First-principles data

1. Ba-Rh-Pt-In compound BaRhPtIn2 [P4/nmm], V_Pt⁰, cell size N_atoms = 30: r2SCAN+SOC N(E) within ~0.4 eV of E_F 0.488 states/eV per atom